Computed values

- AuAgP₂O₄ (space group #6), superlattice with 1/1 periodicity: HSE06+D3 mean distance from Au to its 2 nearest neighbours 2.169 Å, mean distance from Ag to its 2 nearest neighbours 2.210 Å